[r2SCAN] Sr₂NiRh₄As₃ (space group P-4m2, tetragonal): nearest-neighbour Ni–Rh distance = 2.45 angstrom, nearest-neighbour Rh–As distance = 2.45 angstrom, nearest-neighbour Sr–Ni distance = 3.23 angstrom
[r2SCAN] Ti₂InAl (space group P4/mmm, tetragonal): nearest-neighbour Ti–Al distance = 2.81 angstrom, In–In nearest-neighbor distance = 2.90 angstrom
[r²SCAN+rVV10] C₂₂H₁₃ClN₂ (space group P-1, triclinic): nearest-neighbour C–H distance = 1.08 angstrom, C–C nearest-neighbor distance = 1.21 angstrom, nearest-neighbour C–N distance = 1.32 angstrom, nearest-neighbour C–Cl distance = 1.74 angstrom
[r2SCAN] CdTiSiO₅ (space group C2/c, monoclinic): nearest-neighbour Si–O distance = 1.63 angstrom, nearest-neighbour Ti–O distance = 1.88 angstrom, nearest-neighbour Cd–O distance = 2.20 angstrom
[r2SCAN] Mg₃Zr₁₂Zn (space group P4/mmm, tetragonal): nearest-neighbour Zr–Zn distance = 3.07 angstrom, Zr–Zr nearest-neighbor distance = 3.07 angstrom, nearest-neighbour Mg–Zr distance = 3.14 angstrom
[r²SCAN+rVV10] Sc2BiSb (space group R-3m): nearest-neighbour Sc–Sb distance = 2.93 angstrom, nearest-neighbour Sc–Bi distance = 2.99 angstrom
[r²SCAN+rVV10] K₃YI₆ (space group R-3, rhombohedral): nearest-neighbour Y–I distance = 3.02 angstrom, nearest-neighbour K–I distance = 3.43 angstrom
[r²SCAN+U] Cs₂CrP₃O₁₀ (space group P2₁/c, monoclinic): nearest-neighbour P–O distance = 1.47 angstrom, nearest-neighbour Cr–O distance = 1.96 angstrom, nearest-neighbour Cs–O distance = 2.99 angstrom
[r2SCAN] Ag3PdF6 (space group P21/c): nearest-neighbour Pd–F distance = 1.98 angstrom, nearest-neighbour Ag–F distance = 2.32 angstrom
[r2SCAN] Ti₂MnCo₃ (space group Cmmm, orthorhombic): nearest-neighbour Ti–Co distance = 2.52 angstrom, nearest-neighbour Mn–Co distance = 2.55 angstrom
[r2SCAN] Mg₃Pd₄Zn₄ (space group I4/mmm, tetragonal): nearest-neighbour Pd–Zn distance = 2.60 angstrom, nearest-neighbour Mg–Pd distance = 2.72 angstrom
[r2SCAN] MgZrIn₆ (space group P4/mmm, tetragonal): nearest-neighbour Mg–In distance = 3.16 angstrom, In–In nearest-neighbor distance = 3.17 angstrom, nearest-neighbour Zr–In distance = 3.18 angstrom
[r2SCAN] Ni₆In₂N (space group P4/mmm, tetragonal): nearest-neighbour Ni–N distance = 1.89 angstrom, nearest-neighbour Ni–In distance = 2.60 angstrom
[r²SCAN+rVV10] FrHgBr₂Cl (space group P4/mmm, tetragonal): nearest-neighbour Hg–Cl distance = 2.67 angstrom, nearest-neighbour Hg–Br distance = 2.78 angstrom, nearest-neighbour Fr–Br distance = 3.85 angstrom
[r²SCAN+rVV10] TlCdAsBr₆ (space group P312, trigonal): nearest-neighbour As–Br distance = 2.66 angstrom, nearest-neighbour Cd–Br distance = 2.77 angstrom, nearest-neighbour Tl–Br distance = 3.23 angstrom
[r2SCAN] Sr₃P₃O₁₀Cl (space group Pnma, orthorhombic): nearest-neighbour P–O distance = 1.49 angstrom, nearest-neighbour Sr–O distance = 2.55 angstrom, nearest-neighbour Sr–Cl distance = 2.92 angstrom
[r2SCAN] Zr₆As₂S (space group C2/m, monoclinic): nearest-neighbour Zr–S distance = 2.51 angstrom, nearest-neighbour Zr–As distance = 2.78 angstrom
[r2SCAN] HfTiNbPd (space group P4mm): nearest-neighbour Ti–Nb distance = 2.79 angstrom, nearest-neighbour Ti–Pd distance = 2.82 angstrom, nearest-neighbour Hf–Pd distance = 2.85 angstrom
[r2SCAN] ScReGe₂ (space group Pbam, orthorhombic): nearest-neighbour Re–Ge distance = 2.49 angstrom, Ge–Ge nearest-neighbor distance = 2.52 angstrom, nearest-neighbour Sc–Ge distance = 2.74 angstrom
[r2SCAN] Pt₃Ag (space group P4/mmm, tetragonal): Ag–Ag nearest-neighbor distance = 2.77 angstrom, Pt–Pt nearest-neighbor distance = 2.77 angstrom
[r2SCAN] Ho₂ReO₅ (space group I4/m, tetragonal): nearest-neighbour Re–O distance = 1.91 angstrom, nearest-neighbour Ho–O distance = 2.25 angstrom
[r²SCAN+rVV10] Rb₂NpI₄Cl₂ (space group C2/m, monoclinic): nearest-neighbour Np–Cl distance = 2.57 angstrom, nearest-neighbour Np–I distance = 3.00 angstrom, nearest-neighbour Rb–Cl distance = 3.36 angstrom
[r²SCAN+rVV10] Rb₃K₂TlI₆ (space group C2/m, monoclinic): nearest-neighbour K–I distance = 3.51 angstrom, nearest-neighbour Tl–I distance = 3.52 angstrom, nearest-neighbour Rb–I distance = 3.62 angstrom
[r2SCAN] Rb3MgH5 (space group I4/mcm): nearest-neighbour Mg–H distance = 1.84 angstrom, nearest-neighbour Rb–H distance = 2.87 angstrom
[r²SCAN+rVV10] K2HfSe3 (space group C2/m): nearest-neighbour Hf–Se distance = 2.70 angstrom, nearest-neighbour K–Se distance = 3.08 angstrom
[r2SCAN] BaCu9Si4 (space group I4/mcm): nearest-neighbour Cu–Si distance = 2.42 angstrom, Cu–Cu nearest-neighbor distance = 2.46 angstrom, nearest-neighbour Ba–Cu distance = 3.34 angstrom
[r²SCAN+U] Ag2Cu3Cl8 (space group C2/m): nearest-neighbour Cu–Cl distance = 2.30 angstrom, nearest-neighbour Ag–Cl distance = 2.60 angstrom
[r2SCAN] MoNi₄Pd₂ (space group P1, triclinic): Ni–Ni nearest-neighbor distance = 2.45 angstrom, nearest-neighbour Mo–Ni distance = 2.47 angstrom, nearest-neighbour Ni–Pd distance = 2.53 angstrom
[r2SCAN] SrMnRuP₂ (space group I-4m2, tetragonal): nearest-neighbour Mn–P distance = 2.34 angstrom, nearest-neighbour Ru–P distance = 2.34 angstrom, nearest-neighbour Sr–P distance = 3.25 angstrom
[r2SCAN] YMnCoGe₂ (space group I-4m2, tetragonal): nearest-neighbour Co–Ge distance = 2.42 angstrom, nearest-neighbour Mn–Ge distance = 2.42 angstrom, nearest-neighbour Y–Ge distance = 3.09 angstrom
[r²SCAN+rVV10] CsNd₂CuSe₄ (space group Cmcm, orthorhombic): nearest-neighbour Cu–Se distance = 2.46 angstrom, nearest-neighbour Nd–Se distance = 2.89 angstrom, nearest-neighbour Cs–Se distance = 3.45 angstrom
[r2SCAN] La₂AgAu₂ (space group P4/mbm, tetragonal): Au–Au nearest-neighbor distance = 2.93 angstrom, nearest-neighbour La–Au distance = 3.03 angstrom, nearest-neighbour Ag–Au distance = 3.17 angstrom